We ran PBEsol on r²SCAN+rVV10 geometries on perovskite BaTiO3:Na,Nb (2 Na_Ba + 2 Nb_Ti per 8 f.u.) (monoclinic Cm, one special quasirandom structure, stress-free, pseudocubic axes a ≤ b ≤ c) (remark: not checked against measurements) and found that its mean Na Born charge Z* parallel to a is 1.19 e, its mean Born charge of sodium in the b direction is 1.19 e, its average dynamical effective charge of sodium in the c direction is 1.18 e, its mean Ba Born charge Z* parallel to a is 2.72 e, its mean Born charge of barium in the b direction is 2.72 e and its average dynamical effective charge of barium in the c direction is 2.84 e.